DFT results

According to HSE06 on r2SCAN+rVV10 geometries, Pca2₁ ZrO2 with 6.25% Ga on cation sites, compensated by vacancies on 1.56% of O sites ((111) film, equibiaxial strain +1%, one SQS realization (Zr30Ga2O63), lowest unconstrained path found for polarization switching in 32 f.u.) (remark: not checked against measurements) has a switching barrier of 22.4 meV per formula unit.
At the r2SCAN meta-GGA level, a B-on-Ge substitution complexed with a Si vacancy in zincblende GeSi (an ordered alloy, charge -1, C3v symmetry, local vibrational mode: the 2nd highest of 3, in a phonon gap) (remark: its lab check passed, but had no case like this; the ground state's spin is unsure; a nearby empty level may soften the modes too much; another spin is lower in r2SCAN) shows an isotope shift of the harmonic wavenumber (¹⁰B in place of ¹¹B at the defect's B) of 5.0 cm-1.
At the DD-r2SCAN level, P on Si's site in Si2N2O (space group Cmc21) (net spin 0 μB at charge -1 and 1 μB at charge -2) (remark: it has rearranged away from the named sites; one charge is never the lowest (negative U); one vibration describes it poorly; such values missed their lab check) shows a Huang Rhys factor (charge -1, from the geometry of charge -2) of 43, an effective phonon energy (charge -1, along the -1/-2 configuration coordinate) of 58 meV, an effective phonon energy (charge -2, along the -1/-2 configuration coordinate) of 26 meV and an emission width at 0 K (hole capture at charge -2) of 0.58 eV.
According to r2SCAN+rVV10, NF3/wz-ZnO(10-10) (clean) (undissociated, 0.75 molecules/nm²) (remark: at best metastable, as a reacted form is lower in r2SCAN+rVV10) has a shortest bond from adsorbate N to surface Zn of 2.36 Å and a largest change in F-N bond length on adsorption of -0.014 Å.
According to DD-PBE0 on HSE06 geometries, Pt on Ga's site in zinc-blende GaP (space group F-43m) (charge +1, spin 1, about Cs symmetry, nucleus: P with 1 Pt at 2.32 Å and 3 Ga at 2.37 to 2.41 Å, 2.32 Å from the atom with the most spin, mean of 2 alike) (remark: the ground state is unsure) has a net spin on the atom (in its Voronoi cell) of 0.203 electrons.
According to HSE06 on r2SCAN geometries, Ga on Si's site at the C core of the Lomer edge dislocation in SiC (space group F-43m) (Burgers vector 1/2⟨110⟩, line along ⟨110⟩, glide plane (001), core structure: 5/7 ring, one defect per 12.3 Å of line) (remark: not checked against measurements; the crystal between the cell's cores is strongly sheared) has a most stable charge state (at the core, Fermi level at mid-gap) of -1 e, a most stable charge state (in the bulk, Fermi level at mid-gap) of -1 e and a transition level above the bulk valence band (0/-1, in the bulk) of 0.25 eV.
At the HISS level, interstitial O near the interface of Hf0.5Zr0.5O2/SiO2 on Si(001) (1.5 Å into the amorphous SiO2 from interface 2, the first interface of SiO2 with Hf0.5Zr0.5O2, bonded to 1 O + 1 Si at charge 0, bonded to 2 Si at charge -2) (remark: one site in one model; the defect moves or rebonds away from this site; not converged with the cell's size; its depth differs with its charge; the same calculation in HSE06 missed its lab check) shows an effective correlation energy U (charge -1) of -1.15 eV.
At the r2SCAN ΔSCF on r2SCAN+rVV10 geometries level, a C atom (in C4H10Ga; bonded to 3 H and C; one of 2 alike) of the adsorbed product of the step GaEt3 → GaEt2* + Et* on clean TiN(100) (adsorbed at an areal density of 0.86/nm²) (remark: not checked against measurements; the product may have lower forms; the hole is probably overscreened in this small cell; a charge-transfer final state, so the main line may lie higher) shows a core-level C 1s binding-energy shift (relative to C bonded to 3 H and C in gaseous GaEt3, after adding the adsorbate-free surface's work function) of -2.01 eV and a final-state (screening) part of the C 1s shift (relative to C bonded to 3 H and C in gaseous GaEt3, after adding the adsorbate-free surface's work function) of -1.52 eV.
At the HSE06 on r2SCAN geometries level, an O atom (bonded to 2 Ga and 1 Zn at 1.87 to 1.96 Å) in amorphous In-Ga-Zn oxide (In:Ga:Zn = 1:4:1) (defect-free, quenched sample 7) (remark: such values missed their lab check; a learned potential made the glass) shows a quadrupole coupling C_Q of ¹⁷O of 2.88 MHz.
At the LAK + Landauer transport level, S at the Σ3 (112)[1-10] symmetric tilt grain boundary (coherent twin) in bcc W (substituting for W, 1.36 solute atoms per nm²) (remark: the same calculation in r2SCAN missed its lab check on pure metals' clean boundaries; the functionals differ widely on the added resistance; may not be converged) shows a specific resistance added to the clean boundary's of 0.22 fΩ m², a specific resistance of 1.32 fΩ m², a mean electron reflection probability of 49.2 % and a Landauer conductance per area of 0.3717 ×10¹⁵ S/m².
At the r2SCAN+rVV10 level, the etch step (*Ge)2GeH2 + H(g) → (*Ge)GeH3 + *Ge• (H• breaking the Ge-Ge back bond; once the site has reacted with 1 H2) on H-Ge(111) surface with each top Ge atom singly terminated (computational cell spanning 1.25 nm² in the surface plane) (remark: its k-points omit Γ, so the gap may be too wide) shows a highest occupied level of the slab (before the step, relative to vacuum) of -4.74 eV and a lowest unoccupied level of the slab (before the step, relative to vacuum) of -3.20 eV.
At the r2SCAN meta-GGA level, hydrogen-occupied oxygen vacancy (one H) in a-In-Ga-Zn-O, metal atomic ratio In:Ga:Zn = 4:2:3 (remark: a learned potential made the glass; not checked against measurements; in r2SCAN it would probably ionise first at some sites) shows a standard deviation over sites of the lowest single-hop barrier (charge +1, H moves among the metals) of 0.48 eV.
According to HSE06 hybrid DFT, a Ti-on-Zr substitution complexed with interstitial O in baddeleyite (zirconium oxide) (minimum-energy configuration at every charge state) (remark: the supercell may bias an open shell's anisotropy; not checked against measurements) has a change in formation energy at a hydrostatic volume change of -1.5% (charge +1, Fermi level at the valence band top) of 36 meV, a change in formation energy at a hydrostatic volume change of +1.5% (charge +1, Fermi level at the valence band top) of -32 meV, a change in formation energy at -2% biaxial strain in the (001) plane (charge +1, Fermi level at the valence band top) of -229 meV, a change in formation energy at +2% biaxial strain in the (001) plane (charge +1, Fermi level at the valence band top) of 127 meV, a change in formation energy at -1% strain under uniaxial stress along [100] (charge +1, Fermi level at the valence band top) of -6 meV and a change in formation energy at +1% strain under uniaxial stress along [100] (charge +1, Fermi level at the valence band top) of 14 meV.
At the r2SCAN+rVV10 level, Ce-alloyed BaZrO3 perovskite with 1 Ce on the Zr sublattice per 8 formula units (relaxed to zero stress, R-3 symmetry) (remark: not checked against measurements) shows a share of O in the valence band edge of 0.86, a share of Ce in the valence band edge of 0.11 and a share of Ce in the conduction band edge of 1.
At the r2SCAN+rVV10 level, a metal-ferroelectric-metal stack of (111)-oriented Pca2_1 Hf0.5Zr0.5O2 and Rh(111) electrodes at zero bias (6 cation planes thick, ordered alloy, fcc Rh strained to fit the film, abrupt single-domain model, polarization counted from cubic fluorite, with 1/2 H added for each outermost cation at its top interface, polarized toward the top interface) (remark: not checked against measurements) shows an out-of-plane polarization in the film's middle as a share of the bulk's of 106 %.
At the ωB97M-V/SMD//B3LYP-D4 level, the second transition state in the aqueous cleavage of the Si-N bond of Si(NH2)2(OH)-N(SiH3)2 (a cluster model of silicon nitride) by F⁻ with NH4⁺ (3 further explicit waters, etchant at 1 mol/L, its parts already together, associative path; at this point: H transfer) shows a Si-N Wiberg bond order (bond to the leaving group) of 0.67, an intrinsic atomic orbital charge on the central Si of 1.83 e and an intrinsic atomic orbital charge on the leaving N of -1.34 e.
At the r2SCAN+rVV10 level, the reaction CBr4(g) → CBr3* + Br* (dissociative adsorption; CBr3 goes to the In atom and Br to the N atom) at two bonded surface atoms (bare In and bare N) on clean InN(10-10) (1.61 nm² cell) (remark: this method missed its lab check on barriers) shows an activation barrier (from the adsorbed state) of 0.58 eV, a transition-state energy (relative to the separated reactants) of -0.71 eV and a reverse barrier of 1.33 eV.
At the r2SCAN meta-GGA level, an O atom (bonded to 2 In and 1 Ga at 1.85 to 2.14 Å) (the higher in coupling of 2 such) in amorphous indium-gallium oxide (2:1 In:Ga) (melt-quench model no. 4, without defects) (remark: such values missed their lab check; a learned potential made the glass) shows a quadrupole coupling C_Q of ¹⁷O of 4.84 MHz and a field-gradient asymmetry η of 0.40.
At the r2SCAN+rVV10 level, polar orthorhombic HfO2 (space group Pca2_1) with 3.12% of the cations replaced by Y and 3.12% by P (zero external stress, single Hf30YPO64 SQS cell, lowest-lying free (unconstrained) switching path found, 32-f.u. cell) (remark: not checked against measurements; its saddle is one of uniform reversal) shows a switching barrier of 22.9 meV per formula unit.
According to r2SCAN meta-GGA, La on Ca's site next to interstitial H in CaF2 (space group Fm-3m) (charge 0) (remark: such values missed their lab check, which had only other elements) has an initial-state F 1s binding-energy shift from the perfect crystal (mean over 4 atoms 2.1 Å from the defect's centre) of 0.44 eV, an initial-state Ca 2p binding-energy shift from the perfect crystal (mean over 2 atoms 3.0 Å from the defect's centre) of 0.13 eV, an initial-state F 1s binding-energy shift from the perfect crystal (mean over 4 atoms 3.3 Å from the defect's centre) of 0.37 eV, an initial-state F 1s binding-energy shift from the perfect crystal (mean over 3 atoms 3.4 Å from the defect's centre) of -0.04 eV and an initial-state F 1s binding-energy shift from the perfect crystal (one atom 3.5 Å from the defect's centre) of -0.06 eV.
At the optB88-vdW//rev-vdW-DF2 level, the step in which adsorbed cyclo[C(CH2)CCHCHCH] gives up H to the Al-terminated ZrAl3(110) surface of the D0_23 phase, leaving cyclo[C(CH2)CCCHCH]* (remark: the same calculation in rev-vdW-DF2 missed its lab check) shows an activation barrier from the adsorbed reactant of 1.29 eV.
According to r2SCAN+rVV10, ZB GaN containing 8.33% magnesium and 8.33% tin (cation basis) (cell and ions relaxed to zero stress, single Ga40Mg4Sn4N48 SQS cell) (remark: not checked against measurements) has a lattice constant a of 4.542 Å.
According to HSE06 on r2SCAN geometries, an O atom (bonded to 3 In and 1 Zn; 3.34 Å from the defect) at an O vacancy with one H 3.6 Å away (charge -1; as H on metal; the missing O was bonded to 3 In and 1 Ga; the metals nearest to the vacant site are Zn at 1.5 Å, Ga at 1.6 Å, In at 2.5 Å, Zn at 2.8 Å and Zn at 3.5 Å) in amorphous mixed oxide of indium, gallium and zinc in the atomic proportions 3:1:2 (remark: such values missed their lab check; a learned potential made the glass; it may ionize in a larger cell; metals trap two of the electrons, and in HSE06 such forms are almost never as stable as charge +1) has a quadrupole coupling C_Q of ¹⁷O of -3.76 MHz.
At the r2SCAN ΔSCF on r2SCAN+rVV10 geometries level, a Cl atom (bonded to Zr, and to Ga of the surface; one of 2 alike) of intact adsorbed ZrCl4 on clean GaAs(110) (adsorbed at an areal density of 0.74/nm²) (remark: its lab check passed, but had no case like this) shows a core-level Cl 2p3/2 binding energy (from the vacuum level of the adsorbate-free surface, calibrated to one measured line) of 203.84 eV.
According to r2SCAN+rVV10, the ligand transfer F* + In(CH3)3 → CH3* + InF(CH3)2, which hands CH3 to a top Li atom (originally bonded to 5 F) on LiF (100) surface (simulation cell with a 1.18 nm² cross-section parallel to the surface) has a zero-point correction to the adsorption energy before reaction of 0 eV.
At the r2SCAN meta-GGA level, H interstitial in amorphous In-Ga-Mg-O (In:Ga:Mg = 1:1:1) (154-atom cell, configuration 1, Fermi energy at the conduction band edge, ½H2 reference) (remark: a learned potential made the glass; not checked against measurements; includes a lasting rearrangement of the glass) shows a formation energy at the most stable site (charge -1, as a hydroxyl beside two trapped electrons) of -0.60 eV.
At the RPBE on r2SCAN geometries level, the recoil ejection of CuBr from the surface of initially clean Cu(111) with 6.1 Br atoms added per nm² (kick along the outward normal to the group CuBr as a whole with ligands that it shared with its neighbours, which has 9 Cu-Cu and 2 Br-Cu bonds to the surface and whose Cu lies 2.03 Å below the highest atom, 0.66 nm² cell at 0 K) (remark: the same calculation in r2SCAN missed its lab check on differences between elements' cohesive energies) shows a frozen-atom removal energy (to take neutral CuBr far away with every atom frozen) of 3.04 eV.
At the r2SCAN+rVV10 level, wurtzite-type ZnO containing In at 8.33% of cation sites and charge-balancing cation vacancies at 4.17% of cation sites (zero stress, single Zn42In4O48 SQS, homogeneous polarization switching via the nonpolar h-BN-like phase) shows a mean travel of the anions relative to the cations of 1.153 Å and an effective charge of an anion over its travel of -1.99 e.
According to PBE0-D3(BJ)/SMD//B3LYP-D4, the aqueous oxidation of the Si-Si bond of SiH2-Si on an edge of a ten-atom cage cut from silicon and capped with H, as on a (100) face (a cluster model of silicon) by H2O2 with NH3 (3 further explicit waters, etchant at 1 mol/L, its parts already together, multistep oxidation) (remark: this method missed its lab check) has a Gibbs energy barrier at 25 °C (largest rise from the reactants or any minimum reached first) of 75.9 kJ/mol and a log10 of the Eyring rate per bond in s⁻¹ (25 °C, 1 mol/L of preassociated etchant) of -0.5.
According to rev-vdW-DF2, the reaction Ir(acac)(CO)2* → Ir(CO)2* + acac* on Ir(211) precovered with 6.6 CH3 per nm² (1.82 nm² cell, acac: acetylacetonate) has a Ir-O distance in the transition state (breaking bond) of 2.54 Å, a magnitude of the transition state's imaginary frequency (rigid slab) of 83 cm-1, a net Bader charge on the adsorbate in the transition state of -0.44 e and a zero-point correction to the forward barrier of -0.02 eV.
According to ωB97X-D3(BJ), an intermediate of the gas-phase ligand exchange Ni(CH2CHCH2)Cp + BCl3 → NiCpCl + BCl2CH2CHCH2 (in the singlet state, with the new bonds and those yet to be cleaved) has an entropy at 298 K and 1 bar relative to the separated reactants of -180.3 J/(mol K) and a total Hirshfeld charge on the first reactant's atoms of 0.31 e.
According to r2SCAN+rVV10//rev-vdW-DF2, solid Co(C9H18N)4 (C9H18N has SMILES CC(C)(C)C(=[N-])C(C)(C)C) (molecular crystal, space group P-1, 2 formula units per primitive cell) (remark: the same calculation in rev-vdW-DF2 missed its lab check on differences between like compounds; the functionals differ unusually, so an electronic state is unsure) has a static sublimation energy (no vibrations) of 166.9 kJ/mol and a sublimation enthalpy at 298 K (estimated as the static energy minus 2RT) of 162.0 kJ/mol.